Calculated properties

compound  space group  functional  hole mass (harmonic mean over directions) [m_e]  energy of mixing from InAs and AlAs in the P63mc structure [meV/atom]
Al$_2$InAs$_3$  Cmc2$_1$  DFT-LDA  0.211  -1.774